First-principles data

Q: What does a fit to the RPA's screening (on r2SCAN's bands) give for Li2SnS3 (C2/c, No. 15)?
A: The range-separation parameter is 1.28 Å⁻¹.

Q: What does a fit to the RPA's screening (on r2SCAN's bands) give for SrAl2Se4 (Cccm, No. 66)?
A: The range-separation parameter is 1.18 Å⁻¹.

Q: What does a fit to the RPA's screening (on r2SCAN's bands) give for Cs3MgBrCl4 (I4/mcm, No. 140)?
A: The range-separation parameter is 1.22 Å⁻¹.

Q: What does a fit to the RPA's screening (on r2SCAN's bands) give for CdI2-type magnesium dibromide?
A: The range-separation parameter is 1.22 Å⁻¹.